Simulation summary

## tetragonal sodium lanthanum oxide (NaLaO2) (space group I4_1/amd), (1 1 0)-oriented surface, 8.5 Å film
PBE results
electron affinity: 1.69 eV

## tetragonal ordered Ga0.2Al0.8As(1 0 0) (space group I-4), 13.5 Å film
HSE06 results
electron affinity: 4.20 eV